DFT results

ordered ScP$_{0.8}$As$_{0.2}$ (Immm, No. 71) was studied in SevenNet-l3i5 (machine-learned potential), where its bulk modulus equals 92 GPa.
Within MACE-MPA-0 (machine-learned potential), Al$_5$Ir$_4$Ta (P4/mmm, No. 123) is found to have a bulk modulus of 237 GPa.